First-principles data

The (100) facet of yttrium iron garnet (Y3Fe5O12) was studied in r2SCAN meta-GGA (remark: with the H2O split), where its adsorption energy of H2O equals -2.23 eV.
Within r2SCAN+U, the (010) surface of MgZnNiMnTi4O12 [P1] is found to have an adsorption energy of H2O of -1.14 eV.
The (101) facet of tetragonal LaVO4 [I4_1/amd] was studied in r2SCAN meta-GGA, where its adsorption energy of H2O equals -1.04 eV.
Within r2SCAN meta-GGA, the (11-1) facet of Ba6La2In4O15 [Cc] (remark: with the H2O split) is found to have an adsorption energy of H2O of -2.63 eV.